Computed values

Task: estimate the r2SCAN+rVV10 result for the etch step (*As)2(*AsBr)GaBr → the surface without it + GaBr(g) (GaBr leaving; once the site has reacted with 1 Br2) on bare GaAs(110) (1.35 nm² cell) (remark: a structure isn't fully relaxed; it's only for a move to another site; the saddle may be that of another motion).
Answer: Δμ_⊥ per cell (initial surface → TS, outward positive) 0.09 e Å

Q: What does r2SCAN+rVV10 give for the etch step *YF3 + *O + HF(g) + H2O(g) → *YF3-F + *O-H + H2O(g) (HF splitting its H-F bond over YF3 and O, with H2O as the proton's relay) on fluorinated (111) surface of bixbyite Y2O3 (9.3 F per nm²) (cell area 1.94 nm²) (remark: the surface has many forms, and lower ones may exist)?
A: The Δμ_⊥ per cell (initial surface → TS, outward positive) is -0.25 e Å and the post-reaction outward dipole of the simulation cell minus that of the pre-reaction surface (any gas-phase product excluded) is -0.56 e Å.

Q: What does r2SCAN+rVV10 give for the etch step (*N)2(*NH)Si(SH) + HCl(g) → (*N)2(*NH)SiCl + H2S(g) (HCl replacing SH) on β-Si3N4(0001) with 6.0 NH2 and 6.0 NH per nm² (1.50 nm² cell)?
A: The post-reaction outward dipole of the simulation cell minus that of the pre-reaction surface (any gas-phase product excluded) is 0.03 e Å.

Task: estimate the r2SCAN+rVV10 result for the etch step (*O)3SiF + HF(g) + HF(g) → (*O)2SiF2 + *OH + HF(g) (HF breaking the Si-O back bond, with a second HF as the proton's relay) on a-SiO2 with 4.1 F atoms/nm² (central Si with r(Si–F) = 1.56 Å and r(Si–O) = 1.61, 1.62, 1.64 Å before reaction, scissile bond 1.64 Å, A_cell = 1.45 nm²) (remark: one patch of a glass that a learned potential made; one site of one small amorphous model; the surface is metastable, as it has a lower form).
Answer: Δμ_⊥ per cell (initial surface → TS, outward positive) -0.14 e Å and post-reaction outward dipole of the simulation cell minus that of the pre-reaction surface (any gas-phase product excluded) -0.02 e Å

Task: estimate the r2SCAN+rVV10 result for the etch step CH3Cl(g) → CH3 (on 1 O) + Cl (on 1 Al), with the surface's O-Al and O-Al formed, and O-Al parted (CH3Cl breaking its C-Cl bond) on amorphous Al2O3 with no adsorbates or capping groups (cell area 1.11 nm²) (remark: one patch of a glass that a learned potential made).
Answer: change in the slab's outward dipole per simulation cell from the unreacted surface to the products before desorption -0.31 e Å

Task: estimate the r2SCAN+rVV10 result for the reaction GaMe3 → GaMe2* + Me* (dissociative adsorption) on bare ZrO2(-111) (monoclinic) (cell area 1.33 nm²) (remark: the saddle may be that of another motion).
Answer: Δμ_⊥ per cell (TS minus unreacted surface, positive toward vacuum) 0.12 e Å

Q: What does r2SCAN+rVV10 give for the reaction Si-H* + SiH3Me → Si-SiH2Me* + H2 (ligand exchange on a hydrogen-ended surface) on Si(100)-2×1 slab with the dangling bond of every dimer atom saturated by one H (cell area 1.18 nm²)?
A: The Δμ_⊥ per cell (TS minus unreacted surface, positive toward vacuum) is 0.10 e Å and the post-step minus pre-step surface dipole moment per cell (outward positive, any released gas excluded) is 0.11 e Å.

Q: What does r2SCAN+rVV10 give for the etch step *GaF + *NH + HF(g) + HF(g) → *GaF-F + *NH-H + HF(g) (HF splitting its H-F bond over GaF and NH, with a second HF as the proton's relay) on GaN(10-10) with all outermost Ga and N atoms singly capped by F and H respectively (cell area 0.99 nm²) (remark: the saddle covers only a later part of the step)?
A: The Δμ_⊥ per cell (initial surface → TS, outward positive) is -0.04 e Å.

Task: estimate the r2SCAN+rVV10 result for the etch step (*GeH)(*Si)2SiH + Cl2(g) → (*GeH)(*Si)SiHCl + *SiCl (Cl2 breaking the Si-Si back bond) on Si0.5Ge0.5(100)-(2×1), with one H on each dimer atom (at the Si that starts bonded to H at 1.49, Si at 2.35, Si at 2.36 and Ge at 2.46 Å, whose 2.36 Å bond breaks, 1.22 nm² cell) (remark: one random arrangement of the alloy).
Answer: post-reaction outward dipole of the simulation cell minus that of the pre-reaction surface (any gas-phase product excluded) -0.22 e Å